First-principles data

With HSE06 hybrid DFT, we obtain for ScAl2F9 (P-3m1, #164) (remark: doubtful: it includes the strain energy of another functional's geometry) an energy of mixing from AlF3 and ScF3 in the Pm-3m structure of 5.133 meV/atom.